Computed values

When monoclinic Al4 Ba1 Ge2 Si2 Zr1 in P2/m is calculated with vdW-DF-C09, the enthalpy of mixing ΔH$_{mix}$ from the P2/m end members BaZrAl$_4$Ge$_4$ and BaZrAl$_4$Si$_4$ is 8.385 meV/atom.